First-principles data

abstraction SnCl4(g) + SiCl3(g) → SnCl3(g) + SiCl4(g) / transition-state theory with Eckart tunneling on PW6B95-D3(BJ)//ωB97X-D3(BJ) / base-10 logarithm of the limiting high-pressure rate constant k∞ in cm³ molecule⁻¹ s⁻¹ at 100 °C -13.5 / base-10 logarithm of the limiting high-pressure rate constant k∞ in cm³ molecule⁻¹ s⁻¹ at 200 °C -13.6 / base-10 logarithm of the limiting high-pressure rate constant k∞ in cm³ molecule⁻¹ s⁻¹ at 300 °C -13.6 / base-10 logarithm of the limiting high-pressure rate constant k∞ in cm³ molecule⁻¹ s⁻¹ at 400 °C -13.6
homogeneous gas-phase protolytic reaction between ReF6 and HCl producing ReClF5 and HF / transition-state theory with Eckart tunneling on r²SCAN-D4//ωB97X-D3(BJ) (remark: the same calculation in ωB97M-V missed its lab check on rates; strong spin-orbit coupling is left out) / base-10 logarithm of the limiting high-pressure rate constant k∞ in cm³ molecule⁻¹ s⁻¹ at 100 °C -25.1 / base-10 logarithm of the limiting high-pressure rate constant k∞ in cm³ molecule⁻¹ s⁻¹ at 200 °C -22.6 / base-10 logarithm of the limiting high-pressure rate constant k∞ in cm³ molecule⁻¹ s⁻¹ at 300 °C -20.9 / base-10 logarithm of the limiting high-pressure rate constant k∞ in cm³ molecule⁻¹ s⁻¹ at 400 °C -19.7
gas-phase reaction of IrH(PF3)3 with CH4 giving the oxidative-addition product IrH2(CH3)(PF3)3 / transition-state theory with Eckart tunneling on PBE0-D3(BJ)//ωB97X-D3(BJ) (remark: the same calculation in ωB97M-V missed its lab check on rates; may be far slower at low pressure) / base-10 logarithm of the limiting high-pressure rate constant k∞ in cm³ molecule⁻¹ s⁻¹ at 100 °C -20.0 / base-10 logarithm of the limiting high-pressure rate constant k∞ in cm³ molecule⁻¹ s⁻¹ at 200 °C -18.6 / base-10 logarithm of the limiting high-pressure rate constant k∞ in cm³ molecule⁻¹ s⁻¹ at 300 °C -17.7 / base-10 logarithm of the limiting high-pressure rate constant k∞ in cm³ molecule⁻¹ s⁻¹ at 400 °C -17.0
the gas-phase insertion GeCl4 + SiHCl → GeCl3SiHCl2 / transition-state theory with Eckart tunneling on r²SCAN-D4//ωB97X-D3(BJ) (remark: the same calculation in ωB97M-V missed its lab check on rates; may be far slower at low pressure) / base-10 logarithm of the limiting high-pressure rate constant k∞ in cm³ molecule⁻¹ s⁻¹ at 100 °C -12.5 / base-10 logarithm of the limiting high-pressure rate constant k∞ in cm³ molecule⁻¹ s⁻¹ at 200 °C -12.8 / base-10 logarithm of the limiting high-pressure rate constant k∞ in cm³ molecule⁻¹ s⁻¹ at 300 °C -13.0 / base-10 logarithm of the limiting high-pressure rate constant k∞ in cm³ molecule⁻¹ s⁻¹ at 400 °C -13.2
gas-phase oxygen transfer Pt(acac)2 + N2O → PtO(acac)2 + N2, acac: acetylacetonate / transition-state theory with Eckart tunneling on ωB97M-V//ωB97X-D3(BJ) (remark: this method missed its lab check on rates; a far lower saddle may exist) / base-10 logarithm of the limiting high-pressure rate constant k∞ in cm³ molecule⁻¹ s⁻¹ at 100 °C -39.2 / base-10 logarithm of the limiting high-pressure rate constant k∞ in cm³ molecule⁻¹ s⁻¹ at 200 °C -33.5 / base-10 logarithm of the limiting high-pressure rate constant k∞ in cm³ molecule⁻¹ s⁻¹ at 300 °C -29.8 / base-10 logarithm of the limiting high-pressure rate constant k∞ in cm³ molecule⁻¹ s⁻¹ at 400 °C -27.1
ligand-exchange pathway from TaH2F3 + SiH4 to TaH3F2 + SiH3F in the gas phase / transition-state theory with Eckart tunneling on ωB97M-V//ωB97X-D3(BJ) (remark: not checked against measurements) / base-10 logarithm of the limiting high-pressure rate constant k∞ in cm³ molecule⁻¹ s⁻¹ at 100 °C -21.7 / base-10 logarithm of the limiting high-pressure rate constant k∞ in cm³ molecule⁻¹ s⁻¹ at 200 °C -19.9 / base-10 logarithm of the limiting high-pressure rate constant k∞ in cm³ molecule⁻¹ s⁻¹ at 300 °C -18.7 / base-10 logarithm of the limiting high-pressure rate constant k∞ in cm³ molecule⁻¹ s⁻¹ at 400 °C -17.9
gas-phase Cp protonolysis CpRh(CH2=CHCH=CH2) + HI → Rh(CH2CHCHCH2)I + CpH / transition-state theory with Eckart tunneling on PW6B95-D3(BJ)//ωB97X-D3(BJ) (remark: the same calculation in ωB97M-V missed its lab check on rates) / base-10 logarithm of the limiting high-pressure rate constant k∞ in cm³ molecule⁻¹ s⁻¹ at 100 °C -23.1 / base-10 logarithm of the limiting high-pressure rate constant k∞ in cm³ molecule⁻¹ s⁻¹ at 200 °C -21.2 / base-10 logarithm of the limiting high-pressure rate constant k∞ in cm³ molecule⁻¹ s⁻¹ at 300 °C -19.9 / base-10 logarithm of the limiting high-pressure rate constant k∞ in cm³ molecule⁻¹ s⁻¹ at 400 °C -19.0
the gas-phase reaction Mo(N(CH3)2)4 + Si(NH2)4 → Mo(NHSi(NH2)3)(N(CH3)2)3 + HN(CH3)2, second reactant: a molecular model of an amino group; surface modeled: silicon nitride / transition-state theory with Eckart tunneling on PW6B95-D3(BJ)//ωB97X-D3(BJ) (remark: not checked against measurements; another of the model's groups binds in the highest saddle, which may lie too low) / base-10 logarithm of the limiting high-pressure rate constant k∞ in cm³ molecule⁻¹ s⁻¹ at 100 °C -20.4 / base-10 logarithm of the limiting high-pressure rate constant k∞ in cm³ molecule⁻¹ s⁻¹ at 200 °C -19.6 / base-10 logarithm of the limiting high-pressure rate constant k∞ in cm³ molecule⁻¹ s⁻¹ at 300 °C -19.0 / base-10 logarithm of the limiting high-pressure rate constant k∞ in cm³ molecule⁻¹ s⁻¹ at 400 °C -18.5
WOF4(g) + HN(CH3)2(g) → WO(N(CH3)2)F3(g) + HF(g) / transition-state theory with Eckart tunneling on r²SCAN-D4//ωB97X-D3(BJ) (remark: the same calculation in ωB97M-V missed its lab check on rates) / base-10 logarithm of the limiting high-pressure rate constant k∞ in cm³ molecule⁻¹ s⁻¹ at 100 °C -17.6 / base-10 logarithm of the limiting high-pressure rate constant k∞ in cm³ molecule⁻¹ s⁻¹ at 200 °C -16.8 / base-10 logarithm of the limiting high-pressure rate constant k∞ in cm³ molecule⁻¹ s⁻¹ at 300 °C -16.3 / base-10 logarithm of the limiting high-pressure rate constant k∞ in cm³ molecule⁻¹ s⁻¹ at 400 °C -15.8
homogeneous gas-phase protolytic reaction between WO(NH2)2Cl2 and NH3 producing WO(NH2)3Cl and HCl / transition-state theory with Eckart tunneling on r²SCAN-D4//ωB97X-D3(BJ) (remark: the same calculation in ωB97M-V missed its lab check on rates) / base-10 logarithm of the limiting high-pressure rate constant k∞ in cm³ molecule⁻¹ s⁻¹ at 100 °C -17.3 / base-10 logarithm of the limiting high-pressure rate constant k∞ in cm³ molecule⁻¹ s⁻¹ at 200 °C -16.5 / base-10 logarithm of the limiting high-pressure rate constant k∞ in cm³ molecule⁻¹ s⁻¹ at 300 °C -15.9 / base-10 logarithm of the limiting high-pressure rate constant k∞ in cm³ molecule⁻¹ s⁻¹ at 400 °C -15.5
addition reaction MoO2(acac)2 + HI → MoO(acac)2(OH)I in the gas phase, acac: acetylacetonate / transition-state theory with Eckart tunneling on PBE0-D3(BJ)//ωB97X-D3(BJ) (remark: not checked against measurements; may be far slower at low pressure) / base-10 logarithm of the limiting high-pressure rate constant k∞ in cm³ molecule⁻¹ s⁻¹ at 100 °C -21.0 / base-10 logarithm of the limiting high-pressure rate constant k∞ in cm³ molecule⁻¹ s⁻¹ at 200 °C -19.5 / base-10 logarithm of the limiting high-pressure rate constant k∞ in cm³ molecule⁻¹ s⁻¹ at 300 °C -18.6 / base-10 logarithm of the limiting high-pressure rate constant k∞ in cm³ molecule⁻¹ s⁻¹ at 400 °C -17.9
the gas-phase abstraction Ir(acac)3 + CH3 → Ir(CH3C(O)CHC(CH2)O)(acac)2 + CH4, acac: acetylacetonate / transition-state theory with Eckart tunneling on r²SCAN-D4//ωB97X-D3(BJ) (remark: not checked against measurements) / base-10 logarithm of the limiting high-pressure rate constant k∞ in cm³ molecule⁻¹ s⁻¹ at 100 °C -15.4 / base-10 logarithm of the limiting high-pressure rate constant k∞ in cm³ molecule⁻¹ s⁻¹ at 200 °C -15.0 / base-10 logarithm of the limiting high-pressure rate constant k∞ in cm³ molecule⁻¹ s⁻¹ at 300 °C -14.6 / base-10 logarithm of the limiting high-pressure rate constant k∞ in cm³ molecule⁻¹ s⁻¹ at 400 °C -14.3
gas-phase abstraction Ru(EtCp)2 + F → Ru(cyclo[C(CHCH3)CHCHCHCH])(EtCp) + HF / transition-state theory with Eckart tunneling on ωB97M-V//ωB97X-D3(BJ) (remark: not checked against measurements; in ωB97M-V at 300 °C it's limited by collisions, so only an upper bound; overstated, as the saddle lies below the reactants; another path may be far faster) / base-10 logarithm of the limiting high-pressure rate constant k∞ in cm³ molecule⁻¹ s⁻¹ at 100 °C -9.3 / base-10 logarithm of the limiting high-pressure rate constant k∞ in cm³ molecule⁻¹ s⁻¹ at 200 °C -9.2 / base-10 logarithm of the limiting high-pressure rate constant k∞ in cm³ molecule⁻¹ s⁻¹ at 300 °C -9.2 / base-10 logarithm of the limiting high-pressure rate constant k∞ in cm³ molecule⁻¹ s⁻¹ at 400 °C -9.2
ligand-exchange pathway from TiH2F2 + SiH4 to TiH3F + SiH3F in the gas phase / transition-state theory with Eckart tunneling on PW6B95-D3(BJ)//ωB97X-D3(BJ) (remark: not checked against measurements) / base-10 logarithm of the limiting high-pressure rate constant k∞ in cm³ molecule⁻¹ s⁻¹ at 100 °C -24.7 / base-10 logarithm of the limiting high-pressure rate constant k∞ in cm³ molecule⁻¹ s⁻¹ at 200 °C -22.0 / base-10 logarithm of the limiting high-pressure rate constant k∞ in cm³ molecule⁻¹ s⁻¹ at 300 °C -20.3 / base-10 logarithm of the limiting high-pressure rate constant k∞ in cm³ molecule⁻¹ s⁻¹ at 400 °C -19.1
abstraction Nb(CH3)3Cl2(g) + OH(g) → Nb(CH2)(CH3)2Cl2(g) + H2O(g) / transition-state theory with Eckart tunneling on r²SCAN-D4//ωB97X-D3(BJ) (remark: not checked against measurements) / base-10 logarithm of the limiting high-pressure rate constant k∞ in cm³ molecule⁻¹ s⁻¹ at 100 °C -9.4 / base-10 logarithm of the limiting high-pressure rate constant k∞ in cm³ molecule⁻¹ s⁻¹ at 200 °C -9.6 / base-10 logarithm of the limiting high-pressure rate constant k∞ in cm³ molecule⁻¹ s⁻¹ at 300 °C -9.9 / base-10 logarithm of the limiting high-pressure rate constant k∞ in cm³ molecule⁻¹ s⁻¹ at 400 °C -10.2
the gas-phase oxidative addition Rh(hfac)(CO) + CH4 → RhH(hfac)(CH3)(CO), hfac: hexafluoroacetylacetonate / transition-state theory with Eckart tunneling on r²SCAN-D4//ωB97X-D3(BJ) (remark: the same calculation in ωB97M-V missed its lab check on rates; overstated, as the saddle lies below the reactants; may be far slower at low pressure) / base-10 logarithm of the limiting high-pressure rate constant k∞ in cm³ molecule⁻¹ s⁻¹ at 100 °C -9.2 / base-10 logarithm of the limiting high-pressure rate constant k∞ in cm³ molecule⁻¹ s⁻¹ at 200 °C -9.2 / base-10 logarithm of the limiting high-pressure rate constant k∞ in cm³ molecule⁻¹ s⁻¹ at 300 °C -9.3 / base-10 logarithm of the limiting high-pressure rate constant k∞ in cm³ molecule⁻¹ s⁻¹ at 400 °C -9.4
gas-phase reaction Hf(CH3O)(MeCp)2(CH3) + Si(O)(OSiH3)2 → Hf(OSi(OSiH3)2(cyclo[C(CH3)CHCHCHCH]))(CH3O)(MeCp)(CH3), second reactant: a molecular model of a silanone, which is an Si=O; surface modeled: silica / transition-state theory with Eckart tunneling on PBE0-D3(BJ)//ωB97X-D3(BJ) (remark: not checked against measurements) / base-10 logarithm of the limiting high-pressure rate constant k∞ in cm³ molecule⁻¹ s⁻¹ at 100 °C -18.6 / base-10 logarithm of the limiting high-pressure rate constant k∞ in cm³ molecule⁻¹ s⁻¹ at 200 °C -18.1 / base-10 logarithm of the limiting high-pressure rate constant k∞ in cm³ molecule⁻¹ s⁻¹ at 300 °C -17.7 / base-10 logarithm of the limiting high-pressure rate constant k∞ in cm³ molecule⁻¹ s⁻¹ at 400 °C -17.4
gas-phase protolysis Ru(CH3)Cp(CO)2 + CH3OH → Ru(CH3O)(CH3)(CO)2 + CpH / transition-state theory with Eckart tunneling on r²SCAN-D4//ωB97X-D3(BJ) (remark: the same calculation in ωB97M-V missed its lab check on rates) / base-10 logarithm of the limiting high-pressure rate constant k∞ in cm³ molecule⁻¹ s⁻¹ at 100 °C -28.7 / base-10 logarithm of the limiting high-pressure rate constant k∞ in cm³ molecule⁻¹ s⁻¹ at 200 °C -25.3 / base-10 logarithm of the limiting high-pressure rate constant k∞ in cm³ molecule⁻¹ s⁻¹ at 300 °C -23.3 / base-10 logarithm of the limiting high-pressure rate constant k∞ in cm³ molecule⁻¹ s⁻¹ at 400 °C -21.9
the gas-phase insertion TaH3Cp2 + SiCl2 → TaH2(SiHCl2)Cp2 / transition-state theory with Eckart tunneling on r²SCAN-D4//ωB97X-D3(BJ) (remark: the same calculation in ωB97M-V missed its lab check on rates; overstated, as the saddle lies below the reactants; may be far slower at low pressure) / base-10 logarithm of the limiting high-pressure rate constant k∞ in cm³ molecule⁻¹ s⁻¹ at 100 °C -9.6 / base-10 logarithm of the limiting high-pressure rate constant k∞ in cm³ molecule⁻¹ s⁻¹ at 200 °C -9.6 / base-10 logarithm of the limiting high-pressure rate constant k∞ in cm³ molecule⁻¹ s⁻¹ at 300 °C -10.0 / base-10 logarithm of the limiting high-pressure rate constant k∞ in cm³ molecule⁻¹ s⁻¹ at 400 °C -10.7
homogeneous gas-phase protolytic reaction between RuO(OH)F3 and H2O producing RuO(OH)2F2 and HF / transition-state theory with Eckart tunneling on r²SCAN-D4//ωB97X-D3(BJ) (remark: the same calculation in ωB97M-V missed its lab check on rates) / base-10 logarithm of the limiting high-pressure rate constant k∞ in cm³ molecule⁻¹ s⁻¹ at 100 °C -14.0 / base-10 logarithm of the limiting high-pressure rate constant k∞ in cm³ molecule⁻¹ s⁻¹ at 200 °C -14.0 / base-10 logarithm of the limiting high-pressure rate constant k∞ in cm³ molecule⁻¹ s⁻¹ at 300 °C -14.0 / base-10 logarithm of the limiting high-pressure rate constant k∞ in cm³ molecule⁻¹ s⁻¹ at 400 °C -14.0
the gas-phase protolysis MoO2(acac)2 + (CH3)3CNH2 → MoO2((CH3)3CNH)(acac) + Hacac, Hacac: acetylacetone (enol), acac: acetylacetonate / transition-state theory with Eckart tunneling on PW6B95-D3(BJ)//ωB97X-D3(BJ) (remark: the same calculation in ωB97M-V missed its lab check on rates) / base-10 logarithm of the limiting high-pressure rate constant k∞ in cm³ molecule⁻¹ s⁻¹ at 100 °C -19.2 / base-10 logarithm of the limiting high-pressure rate constant k∞ in cm³ molecule⁻¹ s⁻¹ at 200 °C -18.6 / base-10 logarithm of the limiting high-pressure rate constant k∞ in cm³ molecule⁻¹ s⁻¹ at 300 °C -18.2 / base-10 logarithm of the limiting high-pressure rate constant k∞ in cm³ molecule⁻¹ s⁻¹ at 400 °C -17.9
the gas-phase ligand exchange Ru(CH2CHCH2)2(cod) + Al(CH3)3 → Ru(CH2CHCH2)(CH3)(cod) + Al(CH2CHCH2)(CH3)2, cod: 1,5-cyclooctadiene / transition-state theory with Eckart tunneling on ωB97M-V//ωB97X-D3(BJ) (remark: not checked against measurements; part of the path wasn't followed, so the barrier may be higher) / base-10 logarithm of the limiting high-pressure rate constant k∞ in cm³ molecule⁻¹ s⁻¹ at 100 °C -30.9 / base-10 logarithm of the limiting high-pressure rate constant k∞ in cm³ molecule⁻¹ s⁻¹ at 200 °C -27.7 / base-10 logarithm of the limiting high-pressure rate constant k∞ in cm³ molecule⁻¹ s⁻¹ at 300 °C -25.6 / base-10 logarithm of the limiting high-pressure rate constant k∞ in cm³ molecule⁻¹ s⁻¹ at 400 °C -24.1
gas-phase reaction Ru(C2H5)Cp(CO)2 + SiH3OH → Ru(OSiH3)Cp(CO)2 + C2H6, second reactant: a molecular model of a lone silanol, in its smallest model; surface modeled: silica / transition-state theory with Eckart tunneling on PBE0-D3(BJ)//ωB97X-D3(BJ) (remark: not checked against measurements) / base-10 logarithm of the limiting high-pressure rate constant k∞ in cm³ molecule⁻¹ s⁻¹ at 100 °C -36.5 / base-10 logarithm of the limiting high-pressure rate constant k∞ in cm³ molecule⁻¹ s⁻¹ at 200 °C -32.0 / base-10 logarithm of the limiting high-pressure rate constant k∞ in cm³ molecule⁻¹ s⁻¹ at 300 °C -29.0 / base-10 logarithm of the limiting high-pressure rate constant k∞ in cm³ molecule⁻¹ s⁻¹ at 400 °C -26.9
the gas-phase protolysis WOCl4 + HN(CH3)2 → WO(N(CH3)2)Cl3 + HCl / transition-state theory with Eckart tunneling on ωB97M-V//ωB97X-D3(BJ) (remark: this method missed its lab check on rates) / base-10 logarithm of the limiting high-pressure rate constant k∞ in cm³ molecule⁻¹ s⁻¹ at 100 °C -18.7 / base-10 logarithm of the limiting high-pressure rate constant k∞ in cm³ molecule⁻¹ s⁻¹ at 200 °C -17.9 / base-10 logarithm of the limiting high-pressure rate constant k∞ in cm³ molecule⁻¹ s⁻¹ at 300 °C -17.3 / base-10 logarithm of the limiting high-pressure rate constant k∞ in cm³ molecule⁻¹ s⁻¹ at 400 °C -16.8
ligand-exchange pathway from MoBr4 + SiH(CH3)3 to MoHBr3 + SiBr(CH3)3 in the gas phase / transition-state theory with Eckart tunneling on PBE0-D3(BJ)//ωB97X-D3(BJ) (remark: not checked against measurements) / base-10 logarithm of the limiting high-pressure rate constant k∞ in cm³ molecule⁻¹ s⁻¹ at 100 °C -23.0 / base-10 logarithm of the limiting high-pressure rate constant k∞ in cm³ molecule⁻¹ s⁻¹ at 200 °C -21.3 / base-10 logarithm of the limiting high-pressure rate constant k∞ in cm³ molecule⁻¹ s⁻¹ at 300 °C -20.1 / base-10 logarithm of the limiting high-pressure rate constant k∞ in cm³ molecule⁻¹ s⁻¹ at 400 °C -19.2
gas-phase abstraction Mo(PhEt)2 + CH3 → Mo(cyclo[C(CH2CH2)CHCHCHCHCH])(PhEt) + CH4, PhEt: ethylbenzene / transition-state theory with Eckart tunneling on PBE0-D3(BJ)//ωB97X-D3(BJ) (remark: not checked against measurements) / base-10 logarithm of the limiting high-pressure rate constant k∞ in cm³ molecule⁻¹ s⁻¹ at 100 °C -17.1 / base-10 logarithm of the limiting high-pressure rate constant k∞ in cm³ molecule⁻¹ s⁻¹ at 200 °C -16.3 / base-10 logarithm of the limiting high-pressure rate constant k∞ in cm³ molecule⁻¹ s⁻¹ at 300 °C -15.7 / base-10 logarithm of the limiting high-pressure rate constant k∞ in cm³ molecule⁻¹ s⁻¹ at 400 °C -15.2
gas-phase silylation Ir(acac)(COD) + SiHCl3 → Ir(SiCl3)(COD) + Hacac, Hacac: acetylacetone (enol), acac: acetylacetonate, cod: 1,5-cyclooctadiene / transition-state theory with Eckart tunneling on PW6B95-D3(BJ)//ωB97X-D3(BJ) (remark: not checked against measurements) / base-10 logarithm of the limiting high-pressure rate constant k∞ in cm³ molecule⁻¹ s⁻¹ at 100 °C -20.2 / base-10 logarithm of the limiting high-pressure rate constant k∞ in cm³ molecule⁻¹ s⁻¹ at 200 °C -19.1 / base-10 logarithm of the limiting high-pressure rate constant k∞ in cm³ molecule⁻¹ s⁻¹ at 300 °C -18.4 / base-10 logarithm of the limiting high-pressure rate constant k∞ in cm³ molecule⁻¹ s⁻¹ at 400 °C -18.0
gas-phase silylation reaction Mo(N(CH3)2)4 + Si2H6 → Mo(N(CH3)2)3(SiH3) + SiH3N(CH3)2 / transition-state theory with Eckart tunneling on PBE0-D3(BJ)//ωB97X-D3(BJ) (remark: not checked against measurements; needs a change of spin, so may be far slower; another path may be far faster) / log10 of the high-pressure rate constant k∞ (cm³ molecule⁻¹ s⁻¹) on the singlet potential energy surface at T = 100 °C -26.3 / log10 of the high-pressure rate constant k∞ (cm³ molecule⁻¹ s⁻¹) on the singlet potential energy surface at T = 200 °C -24.1 / log10 of the high-pressure rate constant k∞ (cm³ molecule⁻¹ s⁻¹) on the singlet potential energy surface at T = 300 °C -22.6 / log10 of the high-pressure rate constant k∞ (cm³ molecule⁻¹ s⁻¹) on the singlet potential energy surface at T = 400 °C -21.5
homogeneous gas-phase protolytic reaction between Si(CH3)4 and CH3CH2OH producing Si(CH3)3(OCH2CH3) and CH4 / transition-state theory with Eckart tunneling on PW6B95-D3(BJ)//ωB97X-D3(BJ) (remark: the same calculation in ωB97M-V missed its lab check on rates) / base-10 logarithm of the limiting high-pressure rate constant k∞ in cm³ molecule⁻¹ s⁻¹ at 100 °C -40.6 / base-10 logarithm of the limiting high-pressure rate constant k∞ in cm³ molecule⁻¹ s⁻¹ at 200 °C -35.0 / base-10 logarithm of the limiting high-pressure rate constant k∞ in cm³ molecule⁻¹ s⁻¹ at 300 °C -31.4 / base-10 logarithm of the limiting high-pressure rate constant k∞ in cm³ molecule⁻¹ s⁻¹ at 400 °C -28.9
ligand-exchange pathway from Ta(CH3O)2(CH3)3 + Al(CH3)3 to Ta(CH3O)(CH3)4 + Al(CH3O)(CH3)2 in the gas phase / transition-state theory with Eckart tunneling on ωB97M-V//ωB97X-D3(BJ) (remark: not checked against measurements) / base-10 logarithm of the limiting high-pressure rate constant k∞ in cm³ molecule⁻¹ s⁻¹ at 100 °C -17.2 / base-10 logarithm of the limiting high-pressure rate constant k∞ in cm³ molecule⁻¹ s⁻¹ at 200 °C -16.3 / base-10 logarithm of the limiting high-pressure rate constant k∞ in cm³ molecule⁻¹ s⁻¹ at 300 °C -15.9 / base-10 logarithm of the limiting high-pressure rate constant k∞ in cm³ molecule⁻¹ s⁻¹ at 400 °C -15.6
the gas-phase silylation Pt(CH3)2(cod) + SiH2Cl2 → Pt(SiHCl2)(CH3)(cod) + CH4, cod: 1,5-cyclooctadiene / transition-state theory with Eckart tunneling on r²SCAN-D4//ωB97X-D3(BJ) (remark: not checked against measurements) / base-10 logarithm of the limiting high-pressure rate constant k∞ in cm³ molecule⁻¹ s⁻¹ at 100 °C -22.9 / base-10 logarithm of the limiting high-pressure rate constant k∞ in cm³ molecule⁻¹ s⁻¹ at 200 °C -21.4 / base-10 logarithm of the limiting high-pressure rate constant k∞ in cm³ molecule⁻¹ s⁻¹ at 300 °C -20.5 / base-10 logarithm of the limiting high-pressure rate constant k∞ in cm³ molecule⁻¹ s⁻¹ at 400 °C -19.8